Calculated properties

According to r2SCAN meta-GGA, glaserite-type Rb3LuP2O8 has a magnetic moment of 0.00 μB per atom.
At the r2SCAN meta-GGA level, PbTlAg2Th2 in #156 shows a magnetic moment of 0.00 μB per atom.
At the r2SCAN meta-GGA level, AgMoO2(AsO4) in P212121 shows a calculated Kane energy at the minimum direct band gap of 0.01 eV.
At the optB86b-vdW level, PtMgI6 in #149 shows a ΔHf of -0.47 eV/atom.
At the HSE06 hybrid DFT level, Pb2TiGeO6 in I4mm shows a calculated smallest direct gap of 3.39 eV, a crystal density of 7.95 g/cc and an energy above the lowest-energy combination of other phases of 68 meV per atom.
According to r2SCAN meta-GGA, Co8S9Cl60 in #143 has a magnetic moment of 0.00 μB per atom.
According to DFT-LDA, OsLuB4 in #65 has an absorption length at 30.4 nm (TDDFT) of 12.5 nm, an absorption length at 58.4 nm (TDDFT) of 8.1 nm, a reflectivity at 30.4 nm (TDDFT) of 3.01 % and a reflectivity at 58.4 nm (TDDFT) of 24.9 %.
According to the learned potential PET-MAD, at its own relaxed structure and not DFT's, MoBe4C3 in R-3m has a volume after relaxation with a machine learning potential of 7.67 Å³ per atom, a formation energy from a machine learning potential at its own optimized geometries of -0.165 eV/atom and a MLIP energy above competing phases (MLIP-relaxed structures) of 86 meV per atom.
At the r²SCAN+rVV10 level, CsSb3Te2 in C2 shows a ΔHf of -0.35 eV/atom.
According to r²SCAN, from the optical spectrum, Ba2AcNb7O17 in P2/m (wavelength: 555, thickness: 200) has a Drude plasma frequency of 2.26 eV.
According to r²SCAN+rVV10, PbS in #62 has a lowest optic-mode frequency ω_opt,min of 14 cm-1 and a frequency of the highest optical mode at the Γ point (LO–TO splitting included) of 262 cm-1.
At the r²SCAN+rVV10 level, Ge5Sb2Se8 in #8 shows a crystal density of 5.68 g/cc, an energy above the lowest-energy combination of other phases of 47 meV per atom and an E_coh per atom of 3.38 eV/atom.
At the r2SCAN meta-GGA level, TiScH3 in #160 shows a crystal density of 3.36 g/cc, an E_coh per atom of 3.69 eV/atom and a density of states at the Fermi energy of 0.35 per eV per atom.
According to r²SCAN+rVV10, CaLiP in #194 has a lowest optical phonon frequency at Γ of 109 cm-1 and a frequency of the highest optical mode at the Γ point (LO–TO splitting included) of 502 cm-1.
According to r2SCAN meta-GGA, BiLiF4 in #14 has a crystal density of 5.78 g/cc and an E_coh per atom of 3.90 eV/atom.
According to DFT (PBEsol), BaHF in #129 (compare: mixture) has a V_PBEsol of 16.89 Å³ per atom and a PBEsol formation energy of -2.172 eV/atom.
At the r2SCAN meta-GGA level, Hf2AlN MAX phase in P63/mmc shows a ΔHf of -1.17 eV/atom.
According to r2SCAN meta-GGA, Ruddlesden–Popper TiSmNaO4 in #129 has a ΔHf of -3.24 eV/atom.
At the r2SCAN meta-GGA level, SnNbS4 in P-3m1 shows a crystal density of 4.19 g/cc, an energy above the lowest-energy combination of other phases of 57 meV per atom, an E_coh per atom of 4.38 eV/atom and a density of states at the Fermi energy of 0.25 per eV per atom.
According to r2SCAN meta-GGA, TiCaLi2O4 in #62 has a magnetic moment of 0.00 μB per atom.
At the r2SCAN meta-GGA level, LiCl in P63mc shows an elastic shear modulus of 9.3 GPa and a Young's modulus of 24.9 GPa. Experimentally, LiCl (NaCl structure, Fm-3m) has a Young's modulus of 47.97 GPa (polycrystal, 298 K, Voigt-Reuss-Hill average of single-crystal constants, from single-crystal elastic constants). Experimentally, LiCl (rock salt, Fm-3m) has a shear modulus of 20.04 GPa (300 K, Hill average of single-crystal constants, ultrasonic pulse).
According to r2SCAN meta-GGA, PbGeF6 in #166 has a magnetic moment of 0.00 μB per atom.
At the r2SCAN meta-GGA level, Ga2Zr in #65 shows an electrical resistivity due to phonon scattering at 300 K in the direction of highest conductivity, calculated with r²SCAN of 16.70 uOhm cm, a r2SCAN electrical resistivity anisotropy ratio (max/min) of 1.77, a phonon-limited resistivity at 77 K from the Ziman formula (r2SCAN) of 3.17 uOhm cm, a phonon-limited (1/ρ)(dρ/dT) at T = 300 K from r2SCAN of 0.362 % per K, a Drude relaxation time at 300 K (r2SCAN) of 13.6 fs and a r2SCAN plasma frequency of 4.20 eV.
According to HSE06 hybrid DFT, TlCuBe2Te4 in I-4 has a calculated smallest direct gap of 0.92 eV.